We ran RPBE on rescaled rev-vdW-DF2 geometries on B adsorbed on Ir(100) (1.7 B atoms per nm², energetically preferred site) (remark: the same calculation in rev-vdW-DF2 missed its lab check on pure metals; the real surface reconstructs, unlike this one) and found that its adsorption energy (B taken from gaseous BH3 minus 3/2 H2, negative if exothermic) is -2.22 eV. When atomic N on the Si/Ti-terminated Ti5Si3(0001) surface (2.1 N atoms/nm², most stable site) is calculated with BEEF-vdW on rescaled rev-vdW-DF2 geometries (remark: the same calculation in rev-vdW-DF2 missed its lab check on pure metals), the adsorption energy (N taken from gaseous NH3 minus 3/2 H2, negative if exothermic) is -1.51 eV. When atomic C on the Ni-terminated δ-Ni2Si(100) surface (axes b < a < c, 1.9 C atoms/nm², most stable site) is calculated with RPBE on rescaled rev-vdW-DF2 geometries (remark: the same calculation in rev-vdW-DF2 missed its lab check on pure metals; the clean slab may be magnetic), the adsorption energy (C taken from gaseous CH4 minus 2 H2, negative if exothermic) is 2.80 eV. We ran BEEF-vdW on rescaled rev-vdW-DF2 geometries on Si adsorbed on Pd(111) (1.7 Si atoms per nm², energetically preferred site) (remark: the same calculation in rev-vdW-DF2 missed its lab check on pure metals) and found that its adsorption energy (Si taken from solid Si, negative if exothermic) is -1.11 eV. When isolated H2 molecule on an unsupported 1H-MoS2 monolayer containing a vacancy of one Mo together with all six of its S neighbours is calculated with r2SCAN+rVV10 (remark: r2SCAN+rVV10 missed its lab check on the few such cases measured; the molecule can also react with the sheet), the adsorption energy (in its physisorption well, negative if bound) is -0.055 eV. When atomic H on the Al-terminated NiAl(100) surface (1.5 H atoms/nm², most stable site) is calculated with r2SCAN+rVV10 on rescaled rev-vdW-DF2 geometries (remark: the same calculation in rev-vdW-DF2 missed its lab check on pure metals; the clean slab may be magnetic), the adsorption energy (H taken from gaseous ½ H2, negative if exothermic) is -0.57 eV. When atomic C on the W(100) surface (1.2 C atoms/nm², most stable site) is calculated with r2SCAN+rVV10 on rescaled rev-vdW-DF2 geometries (remark: the same calculation in rev-vdW-DF2 missed its lab check on pure metals), the adsorption energy (C taken from gaseous CH4 minus 2 H2, negative if exothermic) is -0.10 eV. We ran r2SCAN+rVV10 on the reaction As4(g) → As4* (adsorption of a growth species) on clean GaP(110) (1.25 nm² cell) (remark: not checked against measurements) and found that its adsorption energy (negative if bound) is -0.74 eV. When the reaction InCl(g) → InCl* (adsorption of a growth species) on clean InAs(001)-β2(2×4) (2.96 nm² surface cell) is calculated with RPBE//r2SCAN+rVV10 (remark: not checked against measurements), the adsorption energy (negative if bound) is -0.53 eV. We ran RPBE//r2SCAN+rVV10 on the reaction InCH3(g) → InCH3* (adsorption of a growth species) on clean AlSb (110) (1.61 nm² surface cell) (remark: not checked against measurements) and found that its adsorption energy (negative if bound) is -1.12 eV. We ran rev-vdW-DF2 on r2SCAN+rVV10 geometries on one H2O molecule on free-standing graphene with a divacancy whose 4 rim atoms are replaced by N (remark: r2SCAN+rVV10 missed its lab check on the few such cases measured; the molecule can also react with the sheet) and found that its adsorption energy (in its physisorption well, negative if bound) is -0.460 eV. We ran rev-vdW-DF2//r2SCAN+rVV10 on the reaction GaCH3(g) → GaCH3* (adsorption of a growth species) on clean (111) surface of silicon in its 2×2 adatom reconstruction (1.54 nm² surface cell) (remark: not checked against measurements; includes a rearrangement of the surface) and found that its adsorption energy (negative if bound) is -1.99 eV. When atomic S on the Si/Ti-terminated C54-TiSi2(131) surface (a < b < c axes, 1.4 S atoms/nm² coverage, lowest-energy site) is calculated with RPBE on rescaled rev-vdW-DF2 geometries (remark: the same calculation in rev-vdW-DF2 missed its lab check on pure metals), the adsorption energy (S taken from gaseous H2S minus H2, negative if exothermic) is -1.90 eV. When one HCl molecule on free-standing monolayer h-BN with a triangular 16-atom hole (ten B and six N) whose 12 rim atoms are replaced by O (inequivalent top and bottom sides of the relaxed defect, top assigned to one of them by convention) is calculated with HSE06-D3(BJ) on r2SCAN+rVV10 geometries (remark: r2SCAN+rVV10 missed its lab check on the few such cases measured), the adsorption energy (in its physisorption well on the upper side, negative if bound) is -0.290 eV.